{"formula": "Cu3YSr2O6", "case": "film, in (101) orientation,, ≈11-Å-thick layer, indices in the ordered crystal's lattice basis", "xc": "r²SCAN", "work function φ [eV]": 3.50}
{"formula": "L21 GaNi2Nb", "case": "(110) facet, d_slab = 4.2 Å", "xc": "LDA", "work function φ [eV]": 4.82}
{"formula": "Eu2O2S", "sg": "P-3m1", "case": "(10-11) facet, d_slab = 11.9 Å", "xc": "PBEsol", "work function φ [eV]": 2.52}
{"formula": "TiMo8", "sg": "C2/m", "case": "(100) surface, 18.0 Å film", "xc": "SG4", "work function φ [eV]": 3.91}
{"formula": "Ti2HfSi2", "sg": "P4/mbm", "case": "(100) facet, d_slab = 6.9 Å", "xc": "HSE12s", "work function φ [eV]": 3.98}
{"formula": "CuNi2Ti", "sg": "Pmmn", "case": "(001) facet, d_slab = 4.4 Å", "xc": "r²SCAN", "work function φ [eV]": 4.39}
{"formula": "Hf2GaN", "sg": "R3m", "case": "(11-20) surface, 9.5 Å film", "xc": "PBEsol", "work function φ [eV]": 3.41}
{"formula": "Al2La2Ge", "sg": "Cmcm", "case": "(100) facet, d_slab = 4.1 Å", "xc": "HSE06", "remark": "doubtful: the cells may differ in a second way, such as a distortion that only some of them made, so their differences needn't come from the stated change", "work function φ [eV]": 3.07}
{"formula": "SnPb4SeTe4", "sg": "R-3m", "case": "(11-20) facet, d_slab = 6.7 Å", "xc": "r²SCAN", "work function φ [eV]": 4.20}
{"formula": "beta-diniobium carbide", "case": "(10-10) facet, d_slab = 20.2 Å", "xc": "r²SCAN", "work function φ [eV]": 3.51}
{"formula": "Mo5Se8Te2", "case": "Sc substituting for Mo (site 4 of 5) in a sheet, 10% Sc", "xc": "PBEsol", "remark": "doubtful", "work function φ [eV]": 5.19}
{"formula": "InPdCa4", "sg": "C2/c", "case": "(001) facet, d_slab = 5.6 Å", "xc": "r²SCAN", "work function φ [eV]": 2.78}
{"formula": "Au6SrGe", "sg": "R-3m", "case": "(11-20) facet, d_slab = 17.1 Å", "xc": "PBEsol", "work function φ [eV]": 4.84}
{"formula": "MgInSnBi", "case": "(110) film, about 7 Å thick (on the ordered crystal's own axes), with Cd for the outermost In", "xc": "vdW-DF3-opt1", "work function φ [eV]": 4.25}
{"formula": "Cu5Ag2", "sg": "R-3m", "case": "(10-11) facet, d_slab = 11.5 Å", "xc": "r²SCAN", "work function φ [eV]": 4.45}
{"formula": "Al3Pt2Ru2Ti", "sg": "P4mm", "case": "(110) facet, d_slab = 10.9 Å", "xc": "r2SCAN+SOC", "work function φ [eV]": 4.70}